Computed values

rhombohedral Zr₄BSe₃ [R3m] by GGA-PBEsol => logarithmic average phonon frequency ω_log 20.4 meV, intrinsic London penetration depth 77 nm, ξ0 (clean limit) 1569 nm, product λ⟨ω²⟩ of EPC constant and mean square phonon frequency 308 meV²
MgTl3 [Pm-3m] by GGA-PBEsol => logarithmic average phonon frequency ω_log 3.8 meV, intrinsic London penetration depth 36 nm, ξ0 (clean limit) 211 nm, Fermi-surface variation of the superconducting energy gap Δ 22 %, product λ⟨ω²⟩ of EPC constant and mean square phonon frequency 49 meV²
tetragonal ThBe₂Si₂ [I4/mmm] by GGA-PBEsol => logarithmic average phonon frequency ω_log 19.5 meV, intrinsic London penetration depth 48 nm, ξ0 (clean limit) 218 nm, Fermi-surface variation of the superconducting energy gap Δ 59 %, product λ⟨ω²⟩ of EPC constant and mean square phonon frequency 498 meV²
hexagonal LaMgCu [P6̄2m] by GGA-PBEsol => logarithmic average phonon frequency ω_log 8.9 meV, intrinsic London penetration depth 81 nm, ξ0 (clean limit) 78 nm, Fermi-surface variation of the superconducting energy gap Δ 23 %, product λ⟨ω²⟩ of EPC constant and mean square phonon frequency 100 meV²
tetragonal ScTi₂AlC [P4/mbm] by r²SCAN => logarithmic average phonon frequency ω_log 24.7 meV, clean-limit London penetration depth (r2SCAN) 75 nm, ξ0 (clean limit, r2SCAN) 2226 nm, twice the first moment of the Eliashberg function α²F(ω) in r2SCAN 354 meV²
tetragonal ThRu₂P₂ [I4/mmm] by GGA-PBEsol => logarithmic average phonon frequency ω_log 18.8 meV, intrinsic London penetration depth 62 nm, ξ0 (clean limit) 1331 nm, product λ⟨ω²⟩ of EPC constant and mean square phonon frequency 250 meV², thermodynamic critical magnetic field at 0 K 3 mT
trigonal Nb₆CO₂ [P3̄1m] by GGA-PBEsol => logarithmic average phonon frequency ω_log 20.0 meV, intrinsic London penetration depth 61 nm, ξ0 (clean limit) 74 nm, Fermi-surface variation of the superconducting energy gap Δ 23 %, product λ⟨ω²⟩ of EPC constant and mean square phonon frequency 504 meV²
tetragonal LaTh₂ [I4/mmm] by GGA-PBEsol => logarithmic average phonon frequency ω_log 8.1 meV, intrinsic London penetration depth 46 nm, ξ0 (clean limit) 43 nm, Fermi-surface variation of the superconducting energy gap Δ 27 %, product λ⟨ω²⟩ of EPC constant and mean square phonon frequency 88 meV²
tetragonal Nb₂Si [I4/mcm] by GGA-PBEsol => logarithmic average phonon frequency ω_log 18.5 meV, intrinsic London penetration depth 69 nm, ξ0 (clean limit) 2081 nm, product λ⟨ω²⟩ of EPC constant and mean square phonon frequency 177 meV²
CrB-type yttrium monosilicide by GGA-PBEsol => logarithmic average phonon frequency ω_log 22.4 meV, product λ⟨ω²⟩ of EPC constant and mean square phonon frequency 168 meV²
hexagonal ThIrSi [P6₃/mmc] by GGA-PBEsol => logarithmic average phonon frequency ω_log 8.6 meV, intrinsic London penetration depth 71 nm, ξ0 (clean limit) 21 nm, Fermi-surface variation of the superconducting energy gap Δ 50 %, product λ⟨ω²⟩ of EPC constant and mean square phonon frequency 211 meV²
tetragonal Sr₂Hg [I4/mmm] by GGA-PBEsol => logarithmic average phonon frequency ω_log 7.0 meV, product λ⟨ω²⟩ of EPC constant and mean square phonon frequency 17 meV²